[LDA] TiNbGe2 (Cmmm): density of states within about 0.2 eV of the Fermi energy = 0.543 states/eV per atom
[GFN1-xTB (tight binding)] SnSi4Ge5 (I-4), under uniaxial strain of -0.8% in the [001] direction: volume per atom = 23.8 Å3/atom